Calculated properties

## I⁻ production by DEA to gas-phase RuO₂I₂ with RuO₂I as the neutral fragment
B2GP-PLYP-D3(BJ)//ωB97X-D3(BJ) results
remark: not checked against measurements
thermodynamic threshold (T = 0 K): -1.03 eV

## gas-phase dissociative ionization e⁻ + GeH(vinyl) → Ge(vinyl) + H⁺ + 2 e⁻
PBE0-D3(BJ)//ωB97X-D3(BJ) results
remark: not checked against measurements
thermodynamic threshold (T = 0 K): 16.46 eV

## electron-impact ion-pair formation from gas-phase WCl₃(OH) yielding WCl₃⁺ and OH⁻
ωB97M-V//ωB97X-D3(BJ) results
remark: not checked against measurements; a ground state's spin is unsure
thermodynamic threshold (T = 0 K): 10.77 eV

## the gas-phase dissociative ionization e⁻ + Nb(NH2) → Nb⁺ + NH2 + 2 e⁻
B2GP-PLYP-D3(BJ)//ωB97X-D3(BJ) results
remark: not checked against measurements; an atom's spin-orbit lowering may be too small
thermodynamic threshold (T = 0 K): 10.58 eV

## gas-phase dissociative ionization e⁻ + Ge(CH2Ph)Cl3 → GeCl3⁺ + CH2Ph + 2 e⁻
PBE0-D3(BJ)//ωB97X-D3(BJ) results
remark: not checked against measurements
thermodynamic threshold (T = 0 K): 11.26 eV

## gas-phase dissociative ionization e⁻ + InMe2(OH2) → InMe(OH2)⁺ + CH3 + 2 e⁻
CCSD(T)//ωB97X-D3(BJ) results
remark: not checked against measurements
thermodynamic threshold (T = 0 K): 7.93 eV

## the gas-phase dissociative electron attachment e⁻ + GaMe2(iPr) → GaMe(iPr) + CH3⁻
ωB97M-V//ωB97X-D3(BJ) results
remark: not checked against measurements
thermodynamic threshold (T = 0 K): 3.16 eV

## process e⁻ + Zr(SiH₃)Cl₃ → ZrCl₃⁻ + SiH₃ (DEA, gas phase)
CCSD(T)//ωB97X-D3(BJ) results
remark: not checked against measurements; a ground state's spin is unsure
thermodynamic threshold (T = 0 K): 0.91 eV

## dissociative electron ionisation of an isolated WO₂(NH₂)₂ molecule into WO(NH₂)₂⁺, atomic oxygen and 2 outgoing electrons
PBE0-D3(BJ)//ωB97X-D3(BJ) results
remark: not checked against measurements
thermodynamic threshold (T = 0 K): 14.13 eV

## the gas-phase dissociative electron attachment e⁻ + GeH(OH)2 → GeH(OH)⁻ + OH
B2GP-PLYP-D3(BJ)//ωB97X-D3(BJ) results
remark: not checked against measurements
thermodynamic threshold (T = 0 K): 2.25 eV

## gas-phase DEA reaction e⁻ + BiI → Bi⁻ + I
ωB97M-V//ωB97X-D3(BJ) results
remark: not checked against measurements
thermodynamic threshold (T = 0 K): 0.92 eV

## gas-phase dissociative electron attachment e⁻ + BMe2(SiCl3) → BMe(SiCl3)⁻ + CH3
r2SCAN-D4//ωB97X-D3(BJ) results
remark: not checked against measurements
thermodynamic threshold (T = 0 K): 2.33 eV

## gas-phase dissociative ionization e⁻ + iPrNH2 → (CH3)2CNH2⁺ + H + 2 e⁻, parent molecule: isopropylamine
B2GP-PLYP-D3(BJ)//ωB97X-D3(BJ) results
remark: this method's mean absolute error is over its lab check's limit
thermodynamic threshold (T = 0 K): 8.96 eV

## dissociative electron ionisation of an isolated AsHCl₂ molecule into AsCl₂⁺, atomic hydrogen and 2 outgoing electrons
PBE0-D3(BJ)//ωB97X-D3(BJ) results
remark: not checked against measurements
thermodynamic threshold (T = 0 K): 11.32 eV

## gas-phase dissociative electron attachment e⁻ + Fe(allyl)2 → Fe(allyl) + allyl⁻
ωB97M-V//ωB97X-D3(BJ) results
remark: not checked against measurements; a ground state's spin is unsure
thermodynamic threshold (T = 0 K): 2.77 eV

## gas-phase ion-pair formation e⁻ + CH2=NH → H2CN⁺ (rearranged) + H⁻ + e⁻, parent molecule: methanimine
r2SCAN-D4//ωB97X-D3(BJ) results
remark: not checked against measurements
thermodynamic threshold (T = 0 K): 10.50 eV

## the gas-phase ion-pair formation e⁻ + MgH(tBu) → Mg(tBu)⁺ + H⁻ + e⁻
ωB97M-V//ωB97X-D3(BJ) results
remark: not checked against measurements
thermodynamic threshold (T = 0 K): 8.35 eV

## gas-phase ion-pair formation e⁻ + Rh(acac)(C2H4)2 → Rh(C2H4)2⁺ + acac⁻ + e⁻, acac: acetylacetonato
B2GP-PLYP-D3(BJ)//ωB97X-D3(BJ) results
remark: not checked against measurements; a ground state's spin is unsure
thermodynamic threshold (T = 0 K): 8.01 eV

## gas-phase dissociative electron attachment e⁻ + ZnCl(hmds) → Zn(hmds)⁻ + Cl, hmds: bis(trimethylsilyl)amido
B2GP-PLYP-D3(BJ)//ωB97X-D3(BJ) results
remark: not checked against measurements
thermodynamic threshold (T = 0 K): 2.82 eV

## gas-phase dissociative electron attachment e⁻ + TiCpF3 → TiF3 + Cp⁻
ωB97M-V//ωB97X-D3(BJ) results
remark: not checked against measurements
thermodynamic threshold (T = 0 K): 1.20 eV

## the gas-phase ion-pair formation e⁻ + MgMe → Mg⁺ + CH3⁻ + e⁻
PBE0-D3(BJ)//ωB97X-D3(BJ) results
remark: not checked against measurements
thermodynamic threshold (T = 0 K): 8.76 eV

## gas-phase ion-pair formation e⁻ + Si(O)HMe → SiHMe⁺ + O⁻ + e⁻
r2SCAN-D4//ωB97X-D3(BJ) results
remark: not checked against measurements
thermodynamic threshold (T = 0 K): 13.22 eV

## the gas-phase dissociative electron attachment e⁻ + CHCl=CHCl → CHClCH + Cl⁻, parent molecule: (Z)-1,2-dichloroethylene
CCSD(T)//ωB97X-D3(BJ) results
remark: not checked against measurements
thermodynamic threshold (T = 0 K): 0.46 eV

## the gas-phase dissociative electron attachment e⁻ + AlH3(SMe2) → AlH3⁻ + Me2S
PBE0-D3(BJ)//ωB97X-D3(BJ) results
remark: not checked against measurements
thermodynamic threshold (T = 0 K): 0.48 eV